Computed values

orthorhombic Y4SiTe3 (Cmmm, No. 65)
functional: r2SCAN+rVV10
tellurium 5p occupation number per atom: 4.6
occupied Te 5p band center relative to the Fermi level: -4.22 eV